Relaxed structures from a DFT study of SiHCl3 adsorbed on Ni-terminated δ-Ni2Si(100) (axes b < a < c) precovered with 5.7 CO per nm²

They can include metastable forms and reference structures, such as a clean host or a free molecule. Learned potentials proposed many of the starting structures, and made any amorphous part.

A slab (C6Cl3HNi48O6Si25), relaxed in rev-vdW-DF2 with the first 32 atoms held:
89
Lattice="10.2355 0 0 -0.551 10.2207 0 0 0 25" pbc="T T F"
Ni 0.311 1.679 6
Ni 7.85 4.234 6
Ni 5.154 6.789 6
Ni 2.457 9.344 6
Ni 4.737 0.949 6.646
Ni 2.041 3.504 6.646
Ni 9.58 6.059 6.646
Ni 6.883 8.614 6.646
Si 9.008 0.055 6.872
Si 6.311 2.61 6.872
Si 3.615 5.165 6.872
Si 0.918 7.72 6.872
Si 2.542 1.332 7.232
Si -0.155 3.887 7.232
Si 7.384 6.443 7.232
Si 4.687 8.998 7.232
Ni 8.507 2.226 7.459
Ni 5.81 4.782 7.459
Ni 3.114 7.337 7.459
Ni 0.417 9.892 7.459
Ni 6.777 0.401 8.104
Ni 4.081 2.956 8.104
Ni 1.384 5.511 8.104
Ni 8.923 8.067 8.104
Ni 0.762 2.154 8.508
Ni 8.3 4.709 8.508
Ni 5.604 7.264 8.508
Ni 2.907 9.819 8.508
Ni 9.268 0.329 9.154
Ni 6.571 2.884 9.154
Ni 3.874 5.439 9.154
Ni 1.178 7.994 9.154
Si 5.001 1.233 9.286
Si 2.305 3.794 9.312
Si 9.859 6.338 9.33
Si 7.156 8.89 9.282
Si 8.749 2.483 9.743
Si 6.056 5.044 9.738
Si 3.354 7.591 9.741
Si 0.653 10.152 9.739
Ni 2.784 1.604 9.876
Ni 0.09 4.143 9.912
Ni 7.647 6.696 9.893
Ni 4.939 9.259 9.859
Ni 7.233 0.894 10.641
Ni 4.546 3.475 10.646
Ni 1.867 6.014 10.674
Ni 9.402 8.549 10.658
Ni 0.223 1.607 11.102
Ni 7.781 4.161 11.084
Ni 5.068 6.7 11.109
Ni 2.356 9.267 11.075
Ni 4.662 0.853 11.479
Ni 1.975 3.431 11.513
Ni 9.537 5.96 11.538
Ni 6.822 8.529 11.47
Si 2.466 1.221 12.123
Si 6.181 2.492 12.098
Si 4.62 8.896 12.098
Si 8.336 10.155 12.107
Si 10.016 3.782 12.21
Si 3.516 5.047 12.181
Si 7.314 6.351 12.151
Si 0.806 7.582 12.17
Ni 8.421 2.155 12.585
Ni 5.762 4.716 12.608
Ni 3.058 7.307 12.61
Ni 0.34 9.826 12.602
Ni 3.976 2.782 12.937
Ni 6.632 0.244 12.961
Ni 1.324 5.318 13.044
Ni 8.784 7.935 12.981
C 3.064 8.042 14.228
C 8.234 2.271 14.343
H 0.791 5.9 14.33
C 5.993 4.855 14.359
C 0.353 10.136 14.35
C 8.571 7.671 14.721
C 5.918 10.053 14.677
Si 1.834 4.54 15.047
Cl 3.179 2.761 15.056
O 3.014 8.655 15.2
O 0.849 0.117 15.48
O 8.012 2.336 15.469
O 6.178 4.944 15.49
O 8.432 7.478 15.845
O 5.831 9.751 15.782
Cl 0.318 3.781 16.218
Cl 2.957 5.706 16.333

A slab (C6Cl3HNi48O6Si25), relaxed in rev-vdW-DF2 with the first 32 atoms held:
89
Lattice="10.2355 0 0 -0.551 10.2207 0 0 0 25" pbc="T T F"
Ni 0.311 1.679 6
Ni 7.85 4.234 6
Ni 5.154 6.789 6
Ni 2.457 9.344 6
Ni 4.737 0.949 6.646
Ni 2.041 3.504 6.646
Ni 9.58 6.059 6.646
Ni 6.883 8.614 6.646
Si 9.008 0.055 6.872
Si 6.311 2.61 6.872
Si 3.615 5.165 6.872
Si 0.918 7.72 6.872
Si 2.542 1.332 7.232
Si -0.155 3.887 7.232
Si 7.384 6.443 7.232
Si 4.687 8.998 7.232
Ni 8.507 2.226 7.459
Ni 5.81 4.782 7.459
Ni 3.114 7.337 7.459
Ni 0.417 9.892 7.459
Ni 6.777 0.401 8.104
Ni 4.081 2.956 8.104
Ni 1.384 5.511 8.104
Ni 8.923 8.067 8.104
Ni 0.762 2.154 8.508
Ni 8.3 4.709 8.508
Ni 5.604 7.264 8.508
Ni 2.907 9.819 8.508
Ni 9.268 0.329 9.154
Ni 6.571 2.884 9.154
Ni 3.874 5.439 9.154
Ni 1.178 7.994 9.154
Si 4.998 1.23 9.299
Si 2.307 3.789 9.312
Si 9.847 6.34 9.303
Si 7.147 8.893 9.292
Si 6.051 5.045 9.732
Si 3.351 7.58 9.743
Si 0.671 10.144 9.736
Si 8.732 2.464 9.802
Ni 2.789 1.607 9.904
Ni 0.09 4.147 9.898
Ni 7.633 6.708 9.892
Ni 4.91 9.238 9.876
Ni 7.158 0.811 10.553
Ni 9.395 8.573 10.649
Ni 4.565 3.472 10.671
Ni 1.87 6.011 10.667
Ni 0.33 1.601 11.083
Ni 7.771 4.25 11.085
Ni 5.086 6.715 11.081
Ni 2.408 9.266 11.072
Ni 4.67 0.884 11.496
Ni 1.991 3.475 11.524
Ni 9.521 6.009 11.501
Ni 6.81 8.556 11.484
Si 0.821 7.597 12.13
Si 8.37 10.18 12.139
Si 2.477 1.273 12.175
Ni 8.445 2.169 12.225
Si 6.21 2.513 12.158
Si 10.013 3.815 12.183
Si 3.521 5.062 12.186
Si 7.313 6.391 12.17
Si 4.64 8.95 12.162
Ni 5.769 4.752 12.642
Ni 3.079 7.293 12.607
Ni 0.402 9.82 12.605
Ni 6.713 0.333 12.937
Ni 3.982 2.834 12.994
Ni 1.27 5.362 13.026
Ni 8.793 7.977 12.968
H 0.968 6.165 14.262
C 3.401 7.63 14.322
C 0.747 9.758 14.344
C 5.83 5.059 14.391
C 6.664 0.332 14.708
C 3.973 2.457 14.732
C 8.41 8.024 14.702
Si 0.744 4.561 15.07
Cl 0.613 2.473 15.194
O 3.636 7.873 15.421
O 5.803 5.284 15.517
O 0.997 9.634 15.46
O 4.028 2.162 15.839
Cl 9.109 5.082 15.792
O 8.105 8.158 15.801
O 6.639 0.348 15.856
Cl 2.143 5.028 16.519

A slab (C6Cl3HNi48O6Si25), relaxed in rev-vdW-DF2 with the first 32 atoms held:
89
Lattice="10.2355 0 0 -0.551 10.2207 0 0 0 25" pbc="T T F"
Ni 0.311 1.679 6
Ni 7.85 4.234 6
Ni 5.154 6.789 6
Ni 2.457 9.344 6
Ni 4.737 0.949 6.646
Ni 2.041 3.504 6.646
Ni 9.58 6.059 6.646
Ni 6.883 8.614 6.646
Si 9.008 0.055 6.872
Si 6.311 2.61 6.872
Si 3.615 5.165 6.872
Si 0.918 7.72 6.872
Si 2.542 1.332 7.232
Si -0.155 3.887 7.232
Si 7.384 6.443 7.232
Si 4.687 8.998 7.232
Ni 8.507 2.226 7.459
Ni 5.81 4.782 7.459
Ni 3.114 7.337 7.459
Ni 0.417 9.892 7.459
Ni 6.777 0.401 8.104
Ni 4.081 2.956 8.104
Ni 1.384 5.511 8.104
Ni 8.923 8.067 8.104
Ni 0.762 2.154 8.508
Ni 8.3 4.709 8.508
Ni 5.604 7.264 8.508
Ni 2.907 9.819 8.508
Ni 9.268 0.329 9.154
Ni 6.571 2.884 9.154
Ni 3.874 5.439 9.154
Ni 1.178 7.994 9.154
Si 5.008 1.227 9.286
Si 2.301 3.791 9.281
Si 9.843 6.353 9.33
Si 7.158 8.894 9.312
Si 8.755 2.486 9.738
Si 6.054 5.038 9.743
Si 3.36 7.587 9.738
Si 0.657 10.147 9.742
Ni 2.789 1.597 9.858
Ni 0.083 4.162 9.894
Ni 7.626 6.701 9.912
Ni 4.947 9.255 9.875
Ni 4.549 3.437 10.64
Ni 7.27 0.896 10.651
Ni 1.838 6.014 10.655
Ni 9.397 8.577 10.673
Ni 0.22 1.589 11.115
Ni 7.777 4.16 11.086
Ni 5.089 6.703 11.095
Ni 2.386 9.241 11.073
Ni 4.647 0.868 11.48
Ni 1.958 3.437 11.468
Ni 9.483 6.009 11.538
Ni 6.817 8.545 11.513
Si 2.445 1.26 12.097
Si 6.198 2.475 12.105
Si 3.5 5.038 12.097
Si 4.581 8.915 12.12
Si 9.992 3.809 12.153
Si 7.285 6.373 12.211
Si 0.787 7.6 12.165
Si 8.345 10.173 12.187
Ni 8.439 2.177 12.618
Ni 5.739 4.697 12.583
Ni 3.052 7.255 12.595
Ni 0.393 9.834 12.608
Ni 6.607 0.284 12.943
Ni 3.932 2.803 12.96
Ni 1.26 5.364 12.978
Ni 8.738 7.998 13.043
C 1.136 9.871 14.222
C 5.803 4.591 14.35
C 3.355 7.275 14.344
H 9.37 7.525 14.329
C 8.499 2.447 14.368
C 3.531 2.609 14.676
C 1.003 5.127 14.716
Si 7.945 8.475 15.047
Cl 6.056 9.658 15.048
O 1.757 9.845 15.191
O 8.515 2.669 15.495
O 5.821 4.439 15.489
O 3.557 7.223 15.474
O 3.235 2.499 15.78
O 0.812 4.967 15.838
Cl 7.351 6.928 16.271
Cl 9.023 9.738 16.281

A slab (C6Cl3HNi48O6Si25), relaxed in rev-vdW-DF2 with the first 32 atoms held:
89
Lattice="10.2355 0 0 -0.551 10.2207 0 0 0 25" pbc="T T F"
Ni 0.311 1.679 6
Ni 7.85 4.234 6
Ni 5.154 6.789 6
Ni 2.457 9.344 6
Ni 4.737 0.949 6.646
Ni 2.041 3.504 6.646
Ni 9.58 6.059 6.646
Ni 6.883 8.614 6.646
Si 9.008 0.055 6.872
Si 6.311 2.61 6.872
Si 3.615 5.165 6.872
Si 0.918 7.72 6.872
Si 2.542 1.332 7.232
Si -0.155 3.887 7.232
Si 7.384 6.443 7.232
Si 4.687 8.998 7.232
Ni 8.507 2.226 7.459
Ni 5.81 4.782 7.459
Ni 3.114 7.337 7.459
Ni 0.417 9.892 7.459
Ni 6.777 0.401 8.104
Ni 4.081 2.956 8.104
Ni 1.384 5.511 8.104
Ni 8.923 8.067 8.104
Ni 0.762 2.154 8.508
Ni 8.3 4.709 8.508
Ni 5.604 7.264 8.508
Ni 2.907 9.819 8.508
Ni 9.268 0.329 9.154
Ni 6.571 2.884 9.154
Ni 3.874 5.439 9.154
Ni 1.178 7.994 9.154
Si 5.005 1.231 9.306
Si 2.306 3.784 9.302
Si 9.845 6.34 9.303
Si 7.148 8.898 9.302
Si 8.745 2.474 9.743
Si 6.063 5.036 9.732
Si 0.658 10.157 9.729
Si 3.337 7.573 9.805
Ni 2.796 1.599 9.895
Ni 0.071 4.127 9.886
Ni 7.637 6.713 9.891
Ni 4.929 9.256 9.886
Ni 1.768 5.918 10.561
Ni 7.258 0.908 10.655
Ni 4.567 3.468 10.666
Ni 9.41 8.581 10.672
Ni 0.248 1.609 11.078
Ni 7.795 4.163 11.072
Ni 5.172 6.708 11.083
Ni 2.372 9.359 11.083
Ni 4.688 0.896 11.511
Ni 1.981 3.445 11.502
Ni 9.52 6.003 11.504
Ni 6.828 8.569 11.504
Si 2.473 1.278 12.166
Si 6.223 2.498 12.152
Si -0.195 3.85 12.175
Si 3.527 5.064 12.163
Si 7.329 6.377 12.158
Ni 3.058 7.28 12.225
Si 0.821 7.627 12.168
Si 4.628 8.935 12.167
Si 8.352 10.181 12.155
Ni 8.483 2.198 12.599
Ni 5.793 4.731 12.627
Ni 0.37 9.864 12.644
Ni 6.676 0.297 12.977
Ni 3.975 2.844 12.989
Ni 1.321 5.45 12.954
Ni 8.802 7.957 12.994
C 8.758 2.427 14.328
C 6.148 4.773 14.36
C 0.446 10.115 14.391
C 3.716 2.735 14.73
C 1.253 5.416 14.72
C 8.55 7.731 14.729
H 3.215 9.942 14.818
Cl 6.574 0.192 15.307
O 1.014 0.058 15.532
O 8.948 2.569 15.456
O 6.405 4.742 15.482
Cl 4.474 7.452 15.637
Si 4.211 9.465 15.793
O 3.534 2.675 15.867
O 1.213 5.41 15.87
O 8.364 7.578 15.854
Cl 3.758 9.977 17.701

A slab (C6Cl3HNi48O6Si25), relaxed in rev-vdW-DF2 with the first 32 atoms held:
89
Lattice="10.2355 0 0 -0.551 10.2207 0 0 0 25" pbc="T T F"
Ni 0.311 1.679 6
Ni 7.85 4.234 6
Ni 5.154 6.789 6
Ni 2.457 9.344 6
Ni 4.737 0.949 6.646
Ni 2.041 3.504 6.646
Ni 9.58 6.059 6.646
Ni 6.883 8.614 6.646
Si 9.008 0.055 6.872
Si 6.311 2.61 6.872
Si 3.615 5.165 6.872
Si 0.918 7.72 6.872
Si 2.542 1.332 7.232
Si -0.155 3.887 7.232
Si 7.384 6.443 7.232
Si 4.687 8.998 7.232
Ni 8.507 2.226 7.459
Ni 5.81 4.782 7.459
Ni 3.114 7.337 7.459
Ni 0.417 9.892 7.459
Ni 6.777 0.401 8.104
Ni 4.081 2.956 8.104
Ni 1.384 5.511 8.104
Ni 8.923 8.067 8.104
Ni 0.762 2.154 8.508
Ni 8.3 4.709 8.508
Ni 5.604 7.264 8.508
Ni 2.907 9.819 8.508
Ni 9.268 0.329 9.154
Ni 6.571 2.884 9.154
Ni 3.874 5.439 9.154
Ni 1.178 7.994 9.154
Si 5.005 1.235 9.308
Si 2.308 3.786 9.302
Si 9.851 6.342 9.307
Si 7.155 8.901 9.307
Si 8.749 2.479 9.743
Si 6.058 5.043 9.736
Si 3.361 7.598 9.736
Si 0.656 10.147 9.743
Ni 2.786 1.592 9.882
Ni 0.091 4.145 9.882
Ni 7.639 6.709 9.886
Ni 4.94 9.266 9.886
Ni 4.555 3.466 10.643
Ni 1.868 6.012 10.643
Ni 7.245 0.906 10.673
Ni 9.402 8.561 10.672
Ni 0.211 1.573 11.118
Ni 7.769 4.152 11.084
Ni 5.087 6.719 11.076
Ni 2.38 9.258 11.084
Ni 4.655 0.877 11.508
Ni 1.959 3.417 11.5
Ni 9.513 5.973 11.508
Ni 6.819 8.547 11.504
Si 2.458 1.249 12.147
Si 10.002 3.799 12.147
Si 3.498 5.042 12.137
Si 7.313 6.362 12.143
Si 4.611 8.923 12.143
Si 6.175 2.5 12.153
Si 0.815 7.578 12.152
Si 8.342 10.154 12.178
Ni 8.429 2.174 12.623
Ni 5.756 4.737 12.601
Ni 3.072 7.281 12.601
Ni 0.369 9.812 12.622
Ni 6.637 0.274 12.996
Ni 3.942 2.844 12.955
Ni 1.279 5.367 12.955
Ni 8.804 7.919 12.996
C 5.941 5.001 14.336
C 3.326 7.478 14.336
C 8.449 2.488 14.356
C 0.681 9.849 14.356
H 0.907 2.308 14.595
C 6.411 0.049 14.734
C 8.594 7.678 14.734
Cl 3.689 2.764 15.289
Cl 1.213 5.111 15.289
O 8.426 2.713 15.49
O 6.052 5.175 15.471
O 3.496 7.596 15.47
O 0.907 9.838 15.49
Si 1.652 3.094 15.591
O 8.468 7.501 15.865
O 5.694 10.13 15.866
Cl 1.232 2.651 17.521

A slab (C6Cl3HNi48O6Si25), relaxed in rev-vdW-DF2 with the first 32 atoms held:
89
Lattice="10.2355 0 0 -0.551 10.2207 0 0 0 25" pbc="T T F"
Ni 0.311 1.679 6
Ni 7.85 4.234 6
Ni 5.154 6.789 6
Ni 2.457 9.344 6
Ni 4.737 0.949 6.646
Ni 2.041 3.504 6.646
Ni 9.58 6.059 6.646
Ni 6.883 8.614 6.646
Si 9.008 0.055 6.872
Si 6.311 2.61 6.872
Si 3.615 5.165 6.872
Si 0.918 7.72 6.872
Si 2.542 1.332 7.232
Si -0.155 3.887 7.232
Si 7.384 6.443 7.232
Si 4.687 8.998 7.232
Ni 8.507 2.226 7.459
Ni 5.81 4.782 7.459
Ni 3.114 7.337 7.459
Ni 0.417 9.892 7.459
Ni 6.777 0.401 8.104
Ni 4.081 2.956 8.104
Ni 1.384 5.511 8.104
Ni 8.923 8.067 8.104
Ni 0.762 2.154 8.508
Ni 8.3 4.709 8.508
Ni 5.604 7.264 8.508
Ni 2.907 9.819 8.508
Ni 9.268 0.329 9.154
Ni 6.571 2.884 9.154
Ni 3.874 5.439 9.154
Ni 1.178 7.994 9.154
Si 5 1.222 9.302
Si 2.304 3.784 9.307
Si 9.846 6.339 9.314
Si 7.141 8.891 9.3
Si 6.058 5.047 9.723
Si 0.668 10.153 9.722
Si 8.727 2.461 9.791
Si 3.323 7.563 9.817
Ni 2.803 1.603 9.899
Ni 0.071 4.127 9.896
Ni 7.644 6.717 9.9
Ni 4.901 9.224 9.903
Ni 7.164 0.812 10.548
Ni 1.773 5.926 10.579
Ni 4.569 3.482 10.667
Ni 9.432 8.578 10.675
Ni 0.347 1.634 11.043
Ni 7.8 4.271 11.049
Ni 5.177 6.717 11.084
Ni 2.369 9.364 11.097
Ni 4.706 0.897 11.509
Ni 2.006 3.464 11.51
Ni 9.551 6.024 11.523
Ni 6.833 8.577 11.504
Si 6.237 2.532 12.123
Si 8.38 10.196 12.106
Si 2.512 1.285 12.176
Ni 8.477 2.196 12.192
Si -0.189 3.853 12.203
Si 3.546 5.08 12.19
Si 7.342 6.406 12.175
Ni 3.078 7.3 12.248
Si 0.835 7.649 12.237
Si 4.656 8.964 12.226
Ni 5.811 4.753 12.647
Ni 0.378 9.903 12.658
Ni 6.754 0.373 12.944
Ni 4 2.856 12.993
Ni 1.34 5.45 12.966
Ni 8.82 7.982 12.998
C 0.825 0.258 14.332
C 6.217 4.779 14.372
C 6.877 0.412 14.707
C 3.818 2.676 14.744
C 1.286 5.158 14.712
C 8.53 7.804 14.736
H 3.081 9.875 15.224
O 0.685 0.71 15.382
O 6.514 4.737 15.483
Cl 4.464 7.402 15.702
O 7.006 0.464 15.849
O 1.254 4.896 15.831
O 3.697 2.558 15.883
O 8.306 7.677 15.857
Si 3.201 8.897 16.326
Cl 1.372 8.095 16.746
Cl 3.953 9.785 17.994

A slab (C6Cl3HNi48O6Si25), relaxed in rev-vdW-DF2 with the first 32 atoms held:
89
Lattice="10.2355 0 0 -0.551 10.2207 0 0 0 27.5" pbc="T T F"
Ni 0.311 1.679 6
Ni 7.85 4.234 6
Ni 5.154 6.789 6
Ni 2.457 9.344 6
Ni 4.737 0.949 6.646
Ni 2.041 3.504 6.646
Ni 9.58 6.059 6.646
Ni 6.883 8.614 6.646
Si 9.008 0.055 6.872
Si 6.311 2.61 6.872
Si 3.615 5.165 6.872
Si 0.918 7.72 6.872
Si 2.542 1.332 7.232
Si -0.155 3.887 7.232
Si 7.384 6.443 7.232
Si 4.687 8.998 7.232
Ni 8.507 2.226 7.459
Ni 5.81 4.782 7.459
Ni 3.114 7.337 7.459
Ni 0.417 9.892 7.459
Ni 6.777 0.401 8.104
Ni 4.081 2.956 8.104
Ni 1.384 5.511 8.104
Ni 8.923 8.067 8.104
Ni 0.762 2.154 8.508
Ni 8.3 4.709 8.508
Ni 5.604 7.264 8.508
Ni 2.907 9.819 8.508
Ni 9.268 0.329 9.154
Ni 6.571 2.884 9.154
Ni 3.874 5.439 9.154
Ni 1.178 7.994 9.154
Si 5.002 1.224 9.307
Si 2.303 3.784 9.312
Si 9.845 6.335 9.306
Si 7.143 8.894 9.304
Si 6.059 5.045 9.725
Si 0.666 10.154 9.723
Si 8.725 2.454 9.8
Si 3.329 7.564 9.804
Ni 2.801 1.606 9.901
Ni 0.067 4.121 9.901
Ni 7.643 6.718 9.896
Ni 4.906 9.229 9.903
Ni 7.167 0.811 10.563
Ni 1.775 5.924 10.566
Ni 4.571 3.482 10.671
Ni 9.42 8.589 10.673
Ni 0.345 1.617 11.066
Ni 7.795 4.263 11.059
Ni 5.184 6.726 11.071
Ni 2.394 9.373 11.067
Ni 4.703 0.904 11.515
Ni 2.001 3.47 11.521
Ni 9.544 6.021 11.512
Ni 6.839 8.582 11.509
Si 2.503 1.293 12.179
Ni 8.476 2.194 12.214
Si 6.235 2.534 12.152
Si -0.19 3.853 12.212
Si 3.547 5.086 12.181
Si 7.346 6.406 12.17
Ni 3.081 7.304 12.22
Si 0.84 7.645 12.173
Si 4.655 8.964 12.221
Si 8.387 10.195 12.165
Ni 5.805 4.763 12.643
Ni 0.404 9.876 12.652
Ni 6.738 0.365 12.956
Ni 3.996 2.863 12.998
Ni 1.34 5.467 12.953
Ni 8.824 7.979 12.999
C 6.106 4.955 14.377
C 0.627 10.1 14.396
C 6.653 0.372 14.722
C 3.871 2.62 14.748
C 1.191 5.378 14.712
C 8.532 7.846 14.742
O 1.31 0.017 15.53
O 6.312 5.058 15.505
O 6.584 0.404 15.869
O 3.813 2.441 15.882
O 1.066 5.317 15.853
O 8.304 7.775 15.867
Cl 3.723 5.543 17.894
H 6.125 3.97 18.266
Si 5.047 4.542 19.094
Cl 4.064 3.038 20.066
Cl 5.841 5.843 20.453

A slab (C6Ni48O6Si24), relaxed in rev-vdW-DF2 with the first 32 atoms held:
84
Lattice="10.2355 0 0 -0.551 10.2207 0 0 0 25" pbc="T T F"
Ni 0.311 1.679 6
Ni 7.85 4.234 6
Ni 5.154 6.789 6
Ni 2.457 9.344 6
Ni 4.737 0.949 6.646
Ni 2.041 3.504 6.646
Ni 9.58 6.059 6.646
Ni 6.883 8.614 6.646
Si 9.008 0.055 6.872
Si 6.311 2.61 6.872
Si 3.615 5.165 6.872
Si 0.918 7.72 6.872
Si 2.542 1.332 7.232
Si -0.155 3.887 7.232
Si 7.384 6.443 7.232
Si 4.687 8.998 7.232
Ni 8.507 2.226 7.459
Ni 5.81 4.782 7.459
Ni 3.114 7.337 7.459
Ni 0.417 9.892 7.459
Ni 6.777 0.401 8.104
Ni 4.081 2.956 8.104
Ni 1.384 5.511 8.104
Ni 8.923 8.067 8.104
Ni 0.762 2.154 8.508
Ni 8.3 4.709 8.508
Ni 5.604 7.264 8.508
Ni 2.907 9.819 8.508
Ni 9.268 0.329 9.154
Ni 6.571 2.884 9.154
Ni 3.874 5.439 9.154
Ni 1.178 7.994 9.154
Si 5.003 1.229 9.305
Si 2.3 3.789 9.318
Si 9.851 6.333 9.318
Si 7.148 8.894 9.305
Si 6.051 5.048 9.736
Si 3.359 7.596 9.735
Si 0.67 10.147 9.736
Si 8.729 2.462 9.801
Ni 2.795 1.604 9.896
Ni 0.081 4.136 9.913
Ni 7.642 6.71 9.896
Ni 4.915 9.238 9.897
Ni 7.161 0.806 10.562
Ni 1.878 6.033 10.594
Ni 4.567 3.465 10.666
Ni 9.404 8.58 10.666
Ni 0.331 1.61 11.065
Ni 7.779 4.25 11.066
Ni 5.077 6.724 11.088
Ni 2.396 9.266 11.088
Ni 4.679 0.883 11.506
Ni 1.987 3.452 11.527
Ni 9.531 6.002 11.526
Ni 6.821 8.552 11.506
Si 3.521 5.069 12.14
Si 0.828 7.622 12.138
Si 2.493 1.264 12.163
Ni 8.455 2.172 12.215
Si 6.214 2.511 12.165
Si 10.027 3.83 12.234
Si 7.319 6.389 12.163
Si 4.638 8.945 12.197
Si 8.364 10.173 12.163
Ni 5.774 4.749 12.62
Ni 3.075 7.296 12.622
Ni 0.385 9.855 12.619
Ni 1.304 5.427 12.884
Ni 6.716 0.335 12.951
Ni 3.97 2.848 12.994
Ni 8.821 7.95 12.993
C 5.951 4.982 14.367
C 3.147 7.382 14.385
C 0.595 10.056 14.366
C 6.654 0.259 14.717
C 3.814 2.584 14.738
C 8.582 7.766 14.738
O 6.05 5.133 15.503
O 3.199 7.445 15.534
O 0.728 10.175 15.502
O 6.617 0.208 15.865
O 3.712 2.393 15.868
O 8.412 7.641 15.869
